Simulation summary

C11H15LaO10 in No. 2 / r2SCAN+rVV10 / H–O nearest-neighbor distance 0.98 angstrom / H–C nearest-neighbor distance 1.08 angstrom / C–O nearest-neighbor distance 1.26 angstrom / C–C nearest-neighbor distance 1.39 angstrom / La–O nearest-neighbor distance 2.48 angstrom
KBi2 in Fd-3m / r2SCAN+rVV10 / Bi–Bi nearest-neighbor distance 3.34 angstrom / K–Bi nearest-neighbor distance 3.92 angstrom
Ni5PdSe12 in No. 12 / r2SCAN+rVV10 / Ni–Se nearest-neighbor distance 2.37 angstrom / Pd–Se nearest-neighbor distance 2.49 angstrom
CsCuMn2Cl8 in P-3 / r2SCAN+U+rVV10 / Mn–Cl nearest-neighbor distance 2.29 angstrom / Cu–Cl nearest-neighbor distance 2.37 angstrom / Cs–Cl nearest-neighbor distance 3.63 angstrom
Cu2MgS2 in P-3m1 / r2SCAN / Cu–S nearest-neighbor distance 2.35 angstrom / Mg–S nearest-neighbor distance 2.62 angstrom
Mg6In5 in No. 65 / r2SCAN / Mg–In nearest-neighbor distance 3.01 angstrom
NaCo2AlF8 in No. 10 / r2SCAN+U / Al–F nearest-neighbor distance 1.80 angstrom / Co–F nearest-neighbor distance 2.01 angstrom / Na–F nearest-neighbor distance 2.11 angstrom
Cs2MgCl4 in No. 62 / r2SCAN+rVV10 / Mg–Cl nearest-neighbor distance 2.31 angstrom / Cs–Cl nearest-neighbor distance 3.43 angstrom